1. S_Al in NiAl(100) (Al termination, depth 2.9 Å): BEEF-vdW on rescaled rev-vdW-DF2 geometries (remark: the same calculation in rev-vdW-DF2 missed its lab check on pure metals; run without spin, though it may be magnetic) ΔE$_{seg}$ (this site minus the equivalent site at 5.7 Å depth) -0.52 eV
2. Ir (space group Fm-3m), Al on Ir's site at the coherent twin boundary on (111): PBEsol on r²SCAN geometries (remark: not checked against measurements; the reference site may not be converged) segregation energy on the site near the fault that is lowest in r2SCAN but not in this method, negative if bound -0.114 eV
3. Pt (space group Fm-3m), Ni on Pt's site at the top of the slip by 1/6[11-2] on (111): r2SCAN (remark: not checked against measurements; this method probably overstates the magnetism) E$_{seg}$ at the site nearest the fault plane, negative for binding 0.072 eV, segregation energy at the lowest-energy site near the fault (negative = bound) -0.032 eV, change in fault energy per 1% of sites, estimated for a dilute random solid solution -2.5 mJ/m²
4. zirconium mononitride (space group Fm$\bar{3}$m, no. 225), Fe substituting for Zr at the cation-centred (111) coherent twin boundary: RPBE on r²SCAN geometries (remark: not checked against measurements; the reference site may not be converged) E$_{seg}$ at the site nearest the fault plane, negative for binding 0.380 eV, segregation energy at the lowest-energy site near the fault (negative = bound) 0.050 eV